Calculations on KAu$_{2}$P [I$\bar{4}$2d, no. 122] ((001) plane strained biaxially by +0.75%) with PBEsol yield a hole effective mass m$_{h}$* harmonically averaged over directions of 0.203 m_e, an energy relative to the unstrained structure of 0.234 meV/atom and a mean in-plane stress σ$_{∥}$ (positive = tensile) of 0.187 GPa.
With BEEF-vdW, we obtain for ordered Si$_{0.5}$Sn$_{0.5}$ [I$\bar{4}$, no. 82] ((001) plane strained biaxially by +1.6%) (remark: doubtful: the gap is so narrow that the bands may be inverted) a hole effective mass m$_{h}$* harmonically averaged over directions of 0.051 m_e.
With r2SCAN, we obtain for Sn$_{5}$S$_{2}$SeTe$_{2}$ [I4mm, no. 107] (remark: doubtful: the gap is so narrow that the bands may be inverted) a hole effective mass m$_{h}$* harmonically averaged over directions of 0.234 m_e.
With r2SCAN, we obtain for MgCdBeSnS$_{4}$ [I$\bar{4}$, no. 82] a hole effective mass m$_{h}$* harmonically averaged over directions of 0.469 m_e.
Calculations on Ba$_{2}$CdAs$_{2}$ [Ibam, no. 72] (lattice parameters set to Ba$_{2}$MgAs$_{2}$ values) with MS0 yield a hole effective mass m$_{h}$* harmonically averaged over directions of 0.508 m_e.
Calculations on C$_{2}$H$_{6}$N$_{10}$O$_{2}$ [P$\bar{1}$, no. 2] ((001) plane strained biaxially by +1%) with r2SCAN+D3(BJ) (remark: doubtful) yield a hole effective mass m$_{h}$* harmonically averaged over directions of 5.415 m_e.
With r2SCAN, we obtain for HfPtO$_{4}$ [I4$_{1}$md, no. 109] a hole effective mass m$_{h}$* harmonically averaged over directions of 1.603 m_e.
Calculations on LuTaO4 [Cmc21] (+1% uniaxial strain along [001]) with PBEsol yield a hole effective mass m$_{h}$* harmonically averaged over directions of 1.885 m_e, an energy relative to the unstrained structure of 0.738 meV/atom and a uniaxial tensile stress (negative in compression) of 2.104 GPa.